Simulation summary

- YSc4Al2 [R-3m]: r2SCAN plasma frequency 1.80 eV, RMS Fermi velocity 1.85 ×10⁵ m/s, electrical resistivity times electron MFP 30.1 ×10⁻¹⁶ Ω m², min. plasma freq. 1.36 eV, highest plasma frequency ωp in any direction 1.98 eV, resistivity scaling figure of merit ρλ for the best axis 24.1 ×10⁻¹⁶ Ω m²
- Zr2ZnIn [P4/mmm]: r2SCAN plasma frequency 3.63 eV, RMS Fermi velocity 3.47 ×10⁵ m/s, electrical resistivity times electron MFP 14.6 ×10⁻¹⁶ Ω m², min. plasma freq. 2.60 eV, highest plasma frequency ωp in any direction 4.04 eV, resistivity scaling figure of merit ρλ for the best axis 12.4 ×10⁻¹⁶ Ω m²
- Ti4Fe2In5 [P2/m]: r2SCAN plasma frequency 2.42 eV, RMS Fermi velocity 2.82 ×10⁵ m/s, electrical resistivity times electron MFP 25.6 ×10⁻¹⁶ Ω m², min. plasma freq. 1.36 eV, highest plasma frequency ωp in any direction 3.53 eV, resistivity scaling figure of merit ρλ for the best axis 12.7 ×10⁻¹⁶ Ω m²
- Sr2PtCu3Ga4 [P-4m2]: r2SCAN plasma frequency 5.26 eV, RMS Fermi velocity 6.69 ×10⁵ m/s, electrical resistivity times electron MFP 12.5 ×10⁻¹⁶ Ω m², min. plasma freq. 3.60 eV, highest plasma frequency ωp in any direction 5.91 eV, resistivity scaling figure of merit ρλ for the best axis 9.70 ×10⁻¹⁶ Ω m²
- SrPdAl4 [Cmcm]: r2SCAN plasma frequency 4.91 eV, RMS Fermi velocity 7.87 ×10⁵ m/s, electrical resistivity times electron MFP 16.9 ×10⁻¹⁶ Ω m², min. plasma freq. 3.45 eV, highest plasma frequency ωp in any direction 6.10 eV, resistivity scaling figure of merit ρλ for the best axis 11.3 ×10⁻¹⁶ Ω m²
- Sc2Ir5SiB2 [P4/mbm]: r2SCAN plasma frequency 3.26 eV, RMS Fermi velocity 4.72 ×10⁵ m/s, electrical resistivity times electron MFP 22.9 ×10⁻¹⁶ Ω m², min. plasma freq. 1.91 eV, highest plasma frequency ωp in any direction 4.96 eV, resistivity scaling figure of merit ρλ for the best axis 9.84 ×10⁻¹⁶ Ω m²
- Zr3NiS [Pnma]: r2SCAN plasma frequency 2.65 eV, RMS Fermi velocity 2.60 ×10⁵ m/s, electrical resistivity times electron MFP 19.1 ×10⁻¹⁶ Ω m², min. plasma freq. 1.51 eV, highest plasma frequency ωp in any direction 3.72 eV, resistivity scaling figure of merit ρλ for the best axis 10.4 ×10⁻¹⁶ Ω m²
- Ti4Cu2In5 [P2/m]: r2SCAN plasma frequency 2.13 eV, RMS Fermi velocity 2.81 ×10⁵ m/s, electrical resistivity times electron MFP 31.9 ×10⁻¹⁶ Ω m², min. plasma freq. 1.48 eV, highest plasma frequency ωp in any direction 2.84 eV, resistivity scaling figure of merit ρλ for the best axis 19.8 ×10⁻¹⁶ Ω m²